DFT results

At the r²SCAN+rVV10 level, the reaction Si-N + H2O → Si-OH + H-N of one molecule with one Si-N bond in Si-rich a-SiN:H with 13 at.% H (Si52N56H16 model) (at one 1.73 Å bond picked as typical, with the attacked Si bonded to 1 H, 2 N and 1 Si, and the leaving N to 3 Si at angles of 108° and 127° to the bond, in the product) (remark: the glass is a bond-switching model; the attacked bond doesn't fully break) shows a Si–N distance (attacked atom to leaving atom) of 2.10 Å, a Si(attacked)–O(molecule) distance of 1.67 Å, an internuclear distance r from the transferred H to the O of the attacking molecule of 3.31 Å and a separation between the departing nitrogen and the hydrogen being transferred of 1.03 Å.
According to r²SCAN+rVV10 on rev-vdW-DF2 geometries, an ordered monolayer of the alkyne C20H38 (R-C≡CH → RCC* + ½ H2, R = octadecyl) on clean Cu(100) single-crystal surface (coverage 5.26 molecules nm⁻², 2 per surface cell) (remark: this kind of calculation missed its lab check; such changes were mostly too negative) has a coating-induced work function change of -2.07 eV.
According to r²SCAN + transition-state theory, interstitial hydrogen in amorphous indium zinc oxide (In:Zn = 1:2) (N = 156 atoms, sample 7) (remark: a learned potential made the glass; the activation energy is too high, to judge by measurements; a lower path may be missing) has a log10(D [cm²/s]) (q = +1, T = 100 °C) of -17.2, a log10(D [cm²/s]) (q = +1, T = 200 °C) of -13.8, a log10(D [cm²/s]) (q = +1, T = 300 °C) of -11.6 and a log10(D [cm²/s]) (q = +1, T = 400 °C) of -10.0.
At the r²SCAN + Landauer transport level, the N-decorated bcc Mo Σ11(332)[1-10] symmetric tilt GB (interstitial solute, 1.07×10¹⁴ atoms/cm²) (remark: this method missed its lab check on pure metals' clean boundaries; may not be converged) shows a RA_doped − RA_clean of 0.019 fΩ m², an area-specific resistance of 0.934 fΩ m², a mean electron reflectivity of 52.9 % and a Landauer conductance per unit area of 0.5667 ×10¹⁵ S/m².
At the scalar-relativistic CCSD(T) level, an isolated pair of neutral Ti and Sb atoms (lowest electronic state found, relative to the separate atoms) (remark: not checked against measurements) shows a potential energy of interaction with the atoms 1.3 Å apart of 50.40 eV, a potential energy of interaction with the atoms 1.4 Å apart of 33.67 eV, a potential energy of interaction with the atoms 1.6 Å apart of 14.65 eV and a potential energy of interaction with the atoms 2.4 Å apart of -1.274 eV.
According to r²SCAN+rVV10, a polar Pca2_1 Hf0.5Zr0.5O2(001) slab between the (110) faces of two molybdenum electrodes shorted together (8 cation planes thick, ordered alloy, bcc Mo strained to fit the film, abrupt single-domain model, polarization counted from cubic fluorite, with La in place of all the outermost cations and 1/2 O removed for each outermost cation at its top interface, polarized toward the top interface, planes counted from the interface that the polarization points away from) (remark: not checked against measurements) has a Fermi-level density of states of cation layer 1 of 0.094 per eV per cation, a Fermi-level density of states of cation layer 2 of 0.0058 per eV per cation, a Fermi-level density of states of cation layer 3 of 0.00031 per eV per cation, a Fermi-level density of states of cation layer 4 of 2.8e-05 per eV per cation, a Fermi-level density of states of cation layer 5 of 4.5e-05 per eV per cation and a Fermi-level density of states of cation layer 6 of 0.00059 per eV per cation.
According to B2GP-PLYP-D3(BJ)//ωB97X-D3(BJ), the gas-phase ion-pair formation e⁻ + Mg(NMe2)(OH) → Mg(NMe2)⁺ + OH⁻ + e⁻ (remark: not checked against measurements; a ground state's spin is unsure) has a thermodynamic energy threshold E_thr at 0 K of 9.76 eV.
At the a collision-limit estimate on ωB97M(2)//PBE0-D3(BJ) with Lindemann falloff level, the gas-phase reaction Al(C2H5)2F → Al(C2H5)F + C2H5 (remark: not checked against measurements) shows an upper-limit log10 k (k in s⁻¹) at 300 °C with 100 Pa of N2 as bath gas of -10.0.
According to transition-state theory on r²SCAN+rVV10 (no better than guessing on published processes), the initial uptake of HfCl4 after the inhibitor butanethiol (100 Pa; a full layer wherever it stays) on clean TiN(100) vs. a-SiO2 with 4.1 OH/nm² (gas-phase precursor at a pressure of 10 Pa) (remark: this method missed its lab check on sticking probabilities; first steps on ideal surfaces, not a film's selectivity; one patch of a glass that a learned potential made; the slab has a lower form; this approach missed its lab check on selectivity; uptake on TiN(100) is rough) has a log₁₀ of the uptake selectivity ratio, TiN(100) over SiO2, at 150 °C of -31.6, a log₁₀ of the uptake selectivity ratio, TiN(100) over SiO2, at 250 °C of -26.5 and a log₁₀ of the uptake selectivity ratio, TiN(100) over SiO2, at 350 °C of -23.0.
According to PBEsol ΔSCF on r²SCAN+rVV10 geometries, a C atom (in a molecule with no bond to the surface; bonded to O and Ru; C-O 1.14 Å, C-Ru 1.93 Å; one of 2 alike) of intact adsorbed tricarbonyl(1,3-cyclohexadiene)ruthenium on amorphous SiO2 with a surface OH density of 4.1 nm⁻² (surface coverage 0.69 nm⁻²) (remark: not checked against measurements; one small patch, and a learned potential made the glass; the surface is metastable, as it has a lower form) has a core-level C 1s binding-energy shift (relative to C bonded to O and Ru in gaseous Ru(chd)(CO)3) of -0.32 eV.
At the RPBE on rescaled r²SCAN geometries level, a freestanding 2.99 nm thick membrane with (100) surface orientation, made of aluminum (Al) (Fm-3m) (15 monolayers) (remark: this method missed its lab check on elements' work functions) shows a work function Φ of 4.19 eV.
According to r2SCAN, Cu transport along the (10-13)/[1-210] symmetric tilt grain boundary in hexagonal close-packed Ru (remark: this method missed its lab check) has a diffusion barrier of the Cu_RuV_Ru pair along [1-210] of 1.19 eV and a diffusion barrier of the Cu_RuV_Ru pair along [30-3-2] of 2.97 eV.
At the LC-ωPBE-D3(BJ)/SMD//B3LYP-D4 with no outer waters level, the aqueous conversion of [Ge(C4H4O6)(OH)3(H2O)]⁻ (distorted octahedral, singlet, ligand bound by 1 alcohol O and 1 carboxyl O, protonated at alcohol O and carboxyl O) to [Ge(C4H4O6)(OH)3]⁻ (trigonal bipyramidal, singlet, ligand bound by 1 alcohol O and 1 carboxyl O, protonated at alcohol O and carboxyl O) (balanced by liquid water; ligand, in any protonation state: L-tartrate) (remark: not checked against measurements) shows a standard Gibbs energy change at 25 °C of -23.5 kJ/mol.
At the HSE06 ΔSCF on r²SCAN geometries level, Vac_Sr-Vac_O in tetragonal strontium titanate (charge 0, on the O site with 2 Ti at 1.96 Å and 4 Sr at 2.67 to 2.85 Å, atom: O with 2 Ti at 1.91 to 1.96 Å and 3 Sr at 2.74 to 2.81 Å, 2.8 Å from the defect) (remark: such values missed their lab check) shows an O 1s BE shift referenced to the same crystallographic site in the pristine host of 0.16 eV and an O 1s XPS chemical shift vs. the mean of all oxygen sites in the defect-free crystal of 0.16 eV.
According to HISS, oxygen vacancy (V_O) close to the interface between amorphous HfO2 and amorphous SiO2 (0.8 Å into the amorphous SiO2 from interface 1, total charge 0, reaction: the O vacancy + H2 → 2 H on its cations) (remark: one path at one site in one model; the bonds that change differ from those named; may include a change elsewhere in the stack; not checked against measurements) has a barrier for the forward reaction of 2.86 eV, a reverse barrier of 1.99 eV and a reaction energy of 0.87 eV.
According to HSE06 on r²SCAN geometries, an O atom (bonded to 1 In, 1 Ga and 2 Zn; 2.44 Å from the defect) at interstitial H (charge -1; as H on metal; nearest metals Ga at 1.7 Å, Ga at 1.8 Å, In at 2.7 Å, Zn at 3.0 Å and Ga at 3.3 Å) in a-InGaZnO (In:Ga:Zn = 2:1:2) (remark: such values missed their lab check; a learned potential made the glass; usually not the lowest form at this charge) has a NQCC C_Q for ¹⁷O of -2.59 MHz.
At the HSE06 level, interstitial C in 3C-SiC (F-43m) (in its lowest form at each charge) (remark: not checked against measurements) shows a change in charged-state formation energy at E_F = VBM, q = +2, hydrostatic ΔV/V = -1.5% of 245 meV, a change in charged-state formation energy at E_F = VBM, q = +2, hydrostatic ΔV/V = +1.5% of -238 meV, a strain-induced change in formation energy of the defect in charge state +2 with the Fermi level at the valence band maximum, most favourable orientation, (001) biaxial strain of -2% of 450 meV, a strain-induced change in formation energy of the defect in charge state +2 with the Fermi level at the valence band maximum, most favourable orientation, (001) biaxial strain of +2% of -192 meV, a change in defect formation energy at -1% strain under uniaxial stress along [110] for charge state +2, most favorable orientation, Fermi level at the VBM of 213 meV and a change in defect formation energy at +1% strain under uniaxial stress along [110] for charge state +2, most favorable orientation, Fermi level at the VBM of -58 meV.
According to harmonic transition-state theory on rev-vdW-DF2, the reaction Mo(CH3NCH2)(N(CH3)2)* → Mo(N(CH3)2)* + CH3NCH2* on Mo/N-terminated β-Mo2N(001) (remark: this method missed its lab check on barriers; the saddle has no imaginary mode on a rigid slab) has a log10 k_f(200 °C) in s⁻¹ of -0.4, a log10 k_f(300 °C) in s⁻¹ of 2.0, a log10 k_f(400 °C) in s⁻¹ of 3.7 and a log10 of the reverse reaction rate per site in s⁻¹ at unit coverages and 300 °C of 6.7.
According to r²SCAN+rVV10 with HSE06 band edges, a Ce_W center in 2H-tungsten diselenide (remark: such peaks were too low in GaN; not checked against measurements) has a photoluminescence peak energy for radiative recombination of a valence-band hole with the defect in charge state -2 of 0.73 eV.
At the r²SCAN+rVV10//rev-vdW-DF2 level, the H-transfer step from adsorbed CH2CH2OH to the Ir(111) surface, CH2CH2OH* → CHCH2OH* + H* (remark: the same calculation in rev-vdW-DF2 missed its lab check) shows an activation energy from the adsorbed reactant of 0.40 eV.
At the r²SCAN+rVV10 level, a parallel bilayer of SnS2 on HfS2 with its upper layer shifted 1/6 of the cell's long diagonal from AbC CaB stacking (sites lettered from the bottom, anions in capitals, strained to a common lattice, AbC AbC is at 1/3) (remark: not checked against measurements) shows a stacking energy relative to AbC AbC of 45.82 meV per unit cell, an interlayer spacing d (between the facing atomic planes) of 3.410 Å and an out-of-plane potential difference (top minus bottom, in vacuum) of 49.9 mV.
According to ωB97M-V/SMD//B3LYP-D4 with no outer waters, the aqueous conversion of [FeF2(H2O)4]⁺ (octahedral, sextet) to [FeF2(H2O)5]⁺ (pentagonal bipyramidal, sextet) (reaction balanced with liquid water) (remark: not checked against measurements) has a standard Gibbs energy change at 25 °C of 45.9 kJ/mol.
According to RPBE on rescaled r²SCAN geometries, an unsupported Ø 1.73 nm nanowire with [111] axial orientation, made of niobium (Nb) (Im-3m) (37 atoms/cell) (remark: functionals differ widely on its moments; its moments gain little, and may vanish with more k-points) has a N(E_F) of 1.19 states/(eV atom).
At the binary-encounter-Bethe (BEB) theory on Hartree-Fock orbitals with an ωB97M-V threshold level, gaseous Al(nBu)Cl2 (name: butyldichloroaluminium) (remark: not checked against measurements) shows a σ_ion (total, electron impact, 100 eV) of 18.3 Å², a σ_ion (total, electron impact, 200 eV) of 14.3 Å², a σ_ion (total, electron impact, 500 eV) of 8.23 Å² and a σ_ion (total, electron impact, 1000 eV) of 4.95 Å².